First-principles data

Crystal  Method  Remark  Result
MoOI2 on the (111) surface of molybdenum  rev-vdW-DF2  a bond is so stretched that an adsorbate may be little more than its pieces  shortest bond between an Mo atom of the adsorbate and an Mo atom of the surface 2.49 Å; closest I(ads)–Mo(surf) contact 2.85 Å; closest O(ads)–Mo(surf) contact 2.04 Å; Mo–I bond length in the adsorbate 2.88 Å; Mo–O bond length in the adsorbate 1.98 Å
Mo(H2O)(NH) bound to the (001) face of β-Mo2N terminated by both molybdenum and nitrogen  rev-vdW-DF2  -  shortest bond between an Mo atom of the adsorbate and an Mo atom of the surface 2.40 Å; closest N(ads)–Mo(surf) contact 2.15 Å; Mo–N bond length in the adsorbate 1.93 Å; N–H bond length in the adsorbate 1.02 Å; Mo–O bond length in the adsorbate 2.21 Å; longest O–H bond in the adsorbed species 0.99 Å